## Cu2BeGeTe4 (I-4)
r²SCAN+rVV10 results
rms displacement along one axis at 298 K (Cu): 0.118 Å
rms displacement along one axis at 298 K (Be): 0.111 Å
rms displacement along one axis at 298 K (Ge): 0.095 Å
rms displacement along one axis at 298 K (Te): 0.096 Å

## TlGdS2 (R-3m)
r²SCAN+rVV10 results
rms displacement along one axis at 298 K (Tl): 0.152 Å
rms displacement along one axis at 298 K (Gd): 0.091 Å
rms displacement along one axis at 298 K (S): 0.098 Å

## orthorhombic SiAs2 (Pbam)
r²SCAN+rVV10 results
rms displacement along one axis at 298 K (Si): 0.108 Å
rms displacement along one axis at 298 K (As): 0.111 Å

## HfO2 (Pbca)
r²SCAN results
rms displacement along one axis at 298 K (Hf): 0.052 Å
rms displacement along one axis at 298 K (O): 0.070 Å

## ordered Ba0.5Sr0.5F2 (I41/amd)
r²SCAN results
rms displacement along one axis at 298 K (Ba): 0.087 Å
rms displacement along one axis at 298 K (Sr): 0.087 Å
rms displacement along one axis at 298 K (F): 0.108 Å

## LiCu2BP2O8(OH)2 (C2/c)
r²SCAN results
rms displacement along one axis at 298 K (Li): 0.157 Å
rms displacement along one axis at 298 K (Cu): 0.085 Å
rms displacement along one axis at 298 K (H): 0.199 Å
rms displacement along one axis at 298 K (B): 0.082 Å
rms displacement along one axis at 298 K (P): 0.070 Å
rms displacement along one axis at 298 K (O): 0.093 Å

## Mg2Ge3O8 (C2/m)
r²SCAN results
rms displacement along one axis at 298 K (Mg): 0.075 Å
rms displacement along one axis at 298 K (Ge): 0.059 Å
rms displacement along one axis at 298 K (O): 0.069 Å

## LaCrSe3 (Pnma)
r²SCAN results
rms displacement along one axis at 298 K (La): 0.088 Å
rms displacement along one axis at 298 K (Cr): 0.079 Å
rms displacement along one axis at 298 K (Se): 0.083 Å

## Sr6TeSe3S2 (C2/m)
r²SCAN+rVV10 results
rms displacement along one axis at 298 K (Sr): 0.098 Å
rms displacement along one axis at 298 K (Te): 0.092 Å
rms displacement along one axis at 298 K (Se): 0.096 Å
rms displacement along one axis at 298 K (S): 0.099 Å

## Ga2MoO4(SeO3)2 (Pnma)
r²SCAN results
rms displacement along one axis at 298 K (Ga): 0.080 Å
rms displacement along one axis at 298 K (Mo): 0.085 Å
rms displacement along one axis at 298 K (Se): 0.079 Å
rms displacement along one axis at 298 K (O): 0.101 Å

## Ba2Mg2As2O (P63/mmc)
r²SCAN+rVV10 results
rms displacement along one axis at 298 K (Ba): 0.096 Å
rms displacement along one axis at 298 K (Mg): 0.096 Å
rms displacement along one axis at 298 K (As): 0.093 Å
rms displacement along one axis at 298 K (O): 0.093 Å

## MnB2S4O16 (P21/c)
r²SCAN+U results
rms displacement along one axis at 298 K (Mn): 0.104 Å
rms displacement along one axis at 298 K (B): 0.103 Å
rms displacement along one axis at 298 K (S): 0.099 Å
rms displacement along one axis at 298 K (O): 0.134 Å

## Ta2VO6 (C2/m)
r²SCAN+U results
rms displacement along one axis at 298 K (Ta): 0.060 Å
rms displacement along one axis at 298 K (V): 0.079 Å
rms displacement along one axis at 298 K (O): 0.086 Å

## CdI2-type SnSe2
r²SCAN+rVV10 results
rms displacement along one axis at 298 K (Sn): 0.118 Å
rms displacement along one axis at 298 K (Se): 0.117 Å

## Pr4Si3S12 (R3c)
r²SCAN results
rms displacement along one axis at 298 K (Pr): 0.113 Å
rms displacement along one axis at 298 K (Si): 0.091 Å
rms displacement along one axis at 298 K (S): 0.109 Å

## PrIr2Ge2 (P4/nmm)
r²SCAN results
rms displacement along one axis at 298 K (Pr): 0.080 Å
rms displacement along one axis at 298 K (Ir): 0.072 Å
rms displacement along one axis at 298 K (Ge): 0.075 Å